Calculated properties

PET-MAD-S 1.6+D3(BJ) (machine-learned potential) gives Ga5N2P2As (Imm2) a min. optical phonon freq. at Γ (imag. as negative) of 72.36 cm-1.